First-principles data

We ran DFT-r2SCAN on tetragonal SrMg₉Al₂ [I4₁/amd] and found that its Sr 4d contribution to N(EF) in states per eV per Sr atom is 0.98 and its Al 3p contribution to N(EF) in states per eV per Al atom is 0.36.